| Compound | Symmetry | Case | Functional | Remark | Total spin magnetic moment of the cell [μ_B] | Highest spin moment of any atom [μ_B] |
|---|---|---|---|---|---|---|
| In2Ga2SSe3 | P3m1 | neutral Ga vacancy (next to 1 Ga and 3 Se), 32-atom cell | r2SCAN+D3(BJ) | - | 0.936 | 0.088 |
| MnSb2Se4 | P-1, #2 | neutral antimony self-interstitial, 28-atom cell | r2SCAN+rVV10 | not the ground state | 19 | 4.345 |
| WMoS2Se2 | P3m1 | neutral W vacancy, 24-atom cell | PBE+D3(BJ) | doubtful: the moment doesn't fit the electron count, so bands are partly filled on this k-mesh | 0.629 | 0.114 |
| ordered MoSeTe0.25S0.75 | Cm, #8 | antimony on the selenium site (site 1 of 4), 1 in 8 | LDA | doubtful | 0.049 | 0.008 |
| CoF8Fe3 | Cmmm, #65 | neutral hydrogen interstitial, 24-atom cell | GGA-PBEsol | doubtful: the moment doesn't fit the electron count, so bands are partly filled on this k-mesh | 2.787 | 3.566 |
| ordered Ga0.5Al0.5As0.5Sb0.5 | R3m, #160 | neutral aluminum vacancy defect, under +0.8% of biaxial strain in the (0001) plane (on the ordered crystal's own axes), 28-atom cell | LDA | doubtful | 0.002 | 0.001 |
| ordered In0.75Ga0.25Te0.25Se0.75 | P3m1, #156 | bismuth on the selenium site (site 3 of 3), 1 in 12 | LDA | doubtful | 0.001 | 0.000 |
| CdS | I-4m2, #119 | manganese on the cadmium site, under +2% of biaxial strain in the (001) plane, 25% Mn | GGA-PBE | - | 5 | 4.097 |
| ordered In0.5Ga0.5S0.5Se0.5 | P-6m2, #187 | lead on the gallium site, 12.5% Pb | PBEsol+D3(BJ) | doubtful: the moment doesn't fit the electron count, so bands are partly filled on this k-mesh | 0.556 | 0.130 |
| β-GaS | - | neutral gallium-on-sulfur antisite defect, under +0.8% of biaxial strain in the (0001) plane, 32-atom cell | PBE+D3(BJ) | doubtful: the moment doesn't fit the electron count, so bands are partly filled on this k-mesh | 0.556 | 0.082 |
| 2H-Te2W | - | phosphorus on the tellurium site, 1 in 16 | LDA | doubtful: the moment doesn't fit the electron count, so bands are partly filled on this k-mesh | 0.555 | 0.120 |
| InTe | P6_3/mmc, #194 | zinc on the indium site, 1 in 16 | PBE+D3(BJ) | doubtful: the moment doesn't fit the electron count, so bands are partly filled on this k-mesh | 0.523 | 0.022 |